DFT results

When the Co-Rh-Ni-Cu compound CoRhNi2Cu3 [P21/m] is calculated with DFT (PBEsol), the density of states within about 0.4 eV of the Fermi level is 0.992 states/eV per atom, the spin polarisation near the Fermi level is -45.41 %, the largest spin moment on one atom is 1.518 μB and the energy of mixing from Co2Ni2Cu3 and Rh2Ni2Cu3 in the R-3m structure is -3.598 meV/atom.

When the cadmium manganese bromide CdMn2Br6 [C2/m] is calculated with r2SCAN+rVV10, the formation energy is -1.37 eV per atom.

When the barium titanium rhodium phosphide BaTiRhP2 [I-4m2] is calculated with hybrid DFT (HSE06), the density of states within about 0.2 eV of the Fermi level is 0.278 states/eV per atom.

We ran DFT (PBEsol) on N_C in nickel zinc carbide Ni6Zn2C [P4/mmm] (1 out of 4) and found that its density of states within about 0.4 eV of the Fermi level is 0.646 states/eV per atom.